W2Ta (P6_3/mmc)
functional: HSE06
heat of formation: 0.08 eV/atom

Sr5CaZn4Ga2 (P3m1)
functional: r²SCAN
heat of formation: -0.26 eV/atom

Ag4Hg2Sn2SOTe6 (Cm)
functional: GGA-PBEsol
heat of formation: -0.15 eV/atom

Ag2Al2STe3 (C2)
functional: GGA-PBEsol
heat of formation: -0.39 eV/atom

Zr2ScMg (Pmm2)
functional: r²SCAN
heat of formation: 0.02 eV/atom

Sn4CuCo2 (R-3m)
functional: vdW-DF-C09
remark: doubtful: it includes the strain energy of another functional's geometry
heat of formation: 0.01 eV/atom

Bi2ZnCaBa (Cmc2_1)
functional: r²SCAN
heat of formation: -0.88 eV/atom

PdPb3O4 (I4/mmm)
functional: HSE06
remark: doubtful: it includes the strain energy of another functional's geometry
heat of formation: -0.70 eV/atom

ordered Cs1.5Rb0.5AgBi (Pm)
functional: WC
remark: doubtful: it includes the strain energy of another functional's geometry
heat of formation: -0.31 eV/atom

Bi4Y5Se (I4/m)
functional: SevenNet-l3i5 (machine-learned potential)
heat of formation: -1.05 eV/atom

Lu2C3N6 (R32)
functional: GGA-PBEsol
heat of formation: -0.81 eV/atom

Hg2CdSTe2 (Cmc2_1)
functional: HSE06
heat of formation: -0.39 eV/atom

ordered In0.8Ga0.2As0.2Sb0.8 (Imm2)
functional: GGA-PBEsol
heat of formation: -0.09 eV/atom

Fe3Zr2Si (P6_3/mmc)
functional: r2SCAN+rVV10
remark: doubtful: it includes the strain energy of another functional's geometry
heat of formation: -0.48 eV/atom

In2NiPd (Fm-3m)
functional: MACE-MPA-0 (machine-learned potential)
heat of formation: -0.28 eV/atom

BaSb2AlGaO7 (R3)
functional: SevenNet-0 (machine-learned potential)
heat of formation: -2.15 eV/atom

ordered Ba1.5Sr0.5Zn4AlSn3 (Fmm2)
functional: HSE06
heat of formation: -0.40 eV/atom

PtHf4Se6Te4 (P3m1)
functional: BEEF-vdW
remark: doubtful: it includes the strain energy of another functional's geometry
heat of formation: -0.95 eV/atom

ordered AlP0.2Sb0.8 (R3m)
functional: PET-OMAD-S+D3(BJ) (machine-learned potential)
heat of formation: -0.08 eV/atom

In2Bi3Sb (P-6m2)
functional: r²SCAN
heat of formation: 0.11 eV/atom

Cu2MgBaSi2 (P-3m1)
functional: GGA-PBEsol
heat of formation: -0.30 eV/atom

cubic palladium diselenide
functional: revTPSS
remark: doubtful: it includes the strain energy of another functional's geometry
heat of formation: -0.20 eV/atom

HgZn2SSe2 (Imm2)
functional: MS1
remark: doubtful: it includes the strain energy of another functional's geometry
heat of formation: -0.51 eV/atom

TaHfSe2Te2 (C2/m), atomically thin sheet, 1L
functional: SevenNet-0 (machine-learned potential)
remark: doubtful: it includes the strain energy of another functional's geometry
heat of formation: -0.81 eV/atom